## ZnTa2(P2O7)3 (P21/c)
r2SCAN meta-GGA results
electrons per atom (filled shells, O 2p): 5.0
band centre from the valence band top (filled shells, O 2p): -3.35 eV

## Sc2Ni3IrGe4 (P-4m2)
r2SCAN meta-GGA results
electrons per atom (filled shells, Ge 4s): 1.4
band centre from the Fermi level (filled shells, Ge 4s): -9.65 eV
electrons per atom (filled shells, Ge 4p): 3.1
band centre from the Fermi level (filled shells, Ge 4p): -4.13 eV

## Ba2NiRhBi4 (Amm2)
r2SCAN+rVV10 results
electrons per atom (filled shells, Ba 5p): 6.0
band centre from the Fermi level (filled shells, Ba 5p): -13.91 eV
electrons per atom (filled shells, Ni 3d): 9.0
band centre from the Fermi level (filled shells, Ni 3d): -1.58 eV
electrons per atom (filled shells, Rh 4d): 8.6
band centre from the Fermi level (filled shells, Rh 4d): -2.24 eV

## CsGdW2O8 (P-3m1)
r2SCAN meta-GGA results
electrons per atom (filled shells, W 5d): 3.2
band centre from the valence band top (filled shells, W 5d): -3.11 eV
electrons per atom (filled shells, O 2p): 4.8
band centre from the valence band top (filled shells, O 2p): -1.57 eV